Computed values

r²SCAN run on BaTa3GaN (space group P21) finished: E_f = -0.59 eV atom⁻¹
r²SCAN run on ScMn4Si2 (space group P42/mnm) finished: mass density = 5.22 g/cm^3, energy relative to the most stable decomposition products = 34 meV atom⁻¹, atomisation energy per atom = 4.17 eV atom⁻¹, DOS at the Fermi level = 0.60 per eV per atom
r²SCAN run on InNb6Te3Se5(10-10) slab (space group P-6) finished: E_surf = 0.62 J/m2
r²SCAN run on VMo(110) slab (space group Fd-3m) finished: work function = 4.68 eV
r2SCAN+rVV10 run on TlPb2BiO4 (space group Cmm2) finished: mass density = 9.31 g/cm^3, energy relative to the most stable decomposition products = 12 meV atom⁻¹, atomisation energy per atom = 3.99 eV atom⁻¹
r2SCAN+U run on MnTe6O13 (space group R-3) finished: theoretical E_gap = 2.68 eV
r²SCAN run on SiI2F2(100) slab (space group Fmm2) finished: VBM depth below vacuum = 7.38 eV
r²SCAN run on modified-fluorite RuO2(100) slab finished: work function = 5.20 eV; vs expt.: RuO2 (P42/mnm): work function 5 eV
r²SCAN run on CaAgSe2 (space group P1) finished: mass density = 5.24 g/cm^3, energy relative to the most stable decomposition products = 35 meV atom⁻¹, atomisation energy per atom = 3.68 eV atom⁻¹
r2SCAN+rVV10 run on NbP2Se7 (space group C2/m) finished: E_f = -0.34 eV atom⁻¹
r²SCAN run on BeH(BH4) (space group I212121) finished: mass density = 0.68 g/cm^3, energy relative to the most stable decomposition products = 19 meV atom⁻¹, atomisation energy per atom = 3.20 eV atom⁻¹
r²SCAN run on Cr2GaGe (space group Cmcm) finished: mass density = 6.69 g/cm^3, energy relative to the most stable decomposition products = 68 meV atom⁻¹, atomisation energy per atom = 3.43 eV atom⁻¹, DOS at the Fermi level = 0.28 per eV per atom
HSE run on BaLaCu2O4 (space group Pmma) finished: theoretical smallest direct band-gap energy Eg,dir = 3.03 eV, mass density = 6.22 g/cm^3, energy relative to the most stable decomposition products = 35 meV atom⁻¹
HSE run on MgZnGe2As3P (space group P1) finished: theoretical smallest direct band-gap energy Eg,dir = 1.47 eV
r2SCAN+rVV10 run on Lu4O5 (space group C2/m) finished: V/N = 14.6 Å^3/atom
r2SCAN+U run on Fe4Mo2O9 (space group P-1) finished: E_f = -1.76 eV atom⁻¹